DFT results

Task: estimate the r²SCAN result for a Zn atom (bonded to 3 O; to 4 O without the defect; 2.31 Å from the defect) at an O vacancy holding one H (charge -1; as H on metal; the missing O was bonded to 1 In and 3 Zn; nearest metals Zn at 1.7 Å, In at 2.0 Å, Zn at 2.3 Å, Zn at 3.1 Å and Zn at 3.2 Å) in amorphous InGaZnO4 of low density (4.75 g/cm³) (remark: not checked against measurements; a learned potential made the glass; it may ionize in a larger cell; metals trap two of the electrons, and in HSE06 such forms are almost never as stable as charge +1; without the cell's charged background, about 0.2 eV higher per unit of positive charge; with the core hole its sign may differ).
Answer: initial-state Zn 1s binding-energy shift (relative to its element's mean in the defect-free film) 1.09 eV and initial-state Zn 1s binding-energy shift (relative to the same atom without the defect) 0.88 eV